DFT-PBEsol gives the (110) surface of ScPtAgIn [F-43m] (11.6 Å film) a work function of 4.17 eV.